First-principles data

LAK gives ScIn2GaO6 [Cm] a calculated width of the largest electronic gap close to E_F of 2.987 eV and a calculated energy separation between the highest filled and lowest empty states of 2.987 eV.
HSE06 gives arsenic-site selenium (SeAs) in In6P5As [Pm] (1 out of 4) a calculated width of the largest electronic gap close to E_F of 1.085 eV and a calculated energy separation between the highest filled and lowest empty states of 0.000 eV.
HSE06 gives sulfur-site phosphorus (PS) in manganese sulfide [I-4m2] (1 out of 16) a calculated width of the largest electronic gap close to E_F of 1.687 eV, a calculated energy separation between the highest filled and lowest empty states of 0.552 eV, a net μ_spin per cell of 1 μB and a max. atomic spin moment m_s of 4.308 μB.
LC-ωPBE predicts that B substituting for Zn in Sr2Zn2Sb2O [P63/mmc] (1 in 12) (remark: doubtful) has a calculated width of the largest electronic gap close to E_F of 1.656 eV, a net μ_spin per cell of 0.500 μB and a max. atomic spin moment m_s of 0.020 μB.
DD-r²SCANH gives strontium-site sodium (NaSr) in tetragonal strontium molybdate (1 out of 8) (remark: doubtful: a hybrid seldom loses a moment, so this one has probably kept a false state from its start) a calculated width of the largest electronic gap close to E_F of 5.742 eV, a calculated energy separation between the highest filled and lowest empty states of 0.000 eV, a net μ_spin per cell of 0.000 μB and a max. atomic spin moment m_s of 0.000 μB.
HSE06 gives a neutral scandium vacancy (VSc) (site 1 of 2) in YSc7N8 [Fm-3m] (32-atom supercell) (remark: doubtful) a calculated width of the largest electronic gap close to E_F of 0.883 eV.
r²SCAN predicts that Nb substituting for Te in Ba2CuTeO6 [I4/mmm] (1 in 4) has a calculated width of the largest electronic gap close to E_F of 1.338 eV and a calculated energy separation between the highest filled and lowest empty states of 0.000 eV.
r²SCAN gives barium-site strontium (SrBa) in BaTeS3 [Pnma] (25% Sr doping) a calculated width of the largest electronic gap close to E_F of 2.087 eV and a calculated energy separation between the highest filled and lowest empty states of 2.087 eV.